Simulation summary

## clean W(100) surface, one impact of a neutral 15 eV He atom, incident along the normal, on a line that passes 1.19 Å from W at the top and 1.11 Å from W 1.5 Å below the top, slab at 0 K, depths below the host's highest atom, negative above it
r2SCAN molecular dynamics results
remark: one trajectory, not a mean
slab kinetic energy at 45.8 fs: 0.90 eV
slab kinetic energy at 91 fs: 0.41 eV